[DFT-r2SCAN] Zn₃Ag (#221): charge-current spin polarization P_j (majority spin positive) = 0.00 %, smallest principal value of the plasma frequency tensor = 9.41 eV, maximum directional plasma frequency ω_p,max = 9.41 eV, ρλ product = 8.4 10⁻¹⁶ Ω m², product of bulk resistivity and mean free path along the most favourable axis = 8.4 10⁻¹⁶ Ω m², worst-axis ρλ product = 8.4 10⁻¹⁶ Ω m²